{"compound": "[Au(C3H2O4)2]- (solvent: water)", "system": "square planar, singlet, ligand bound by 4 carboxyl O; ligand, in any protonation state: malonate", "method": "ωB97M-V/SMD//B3LYP-D4 with no outer waters", "intrinsic atomic orbital partial charge on gold [e]": 1.49, "mean intrinsic atomic orbital charge per malonate ligand [e]": -1.25}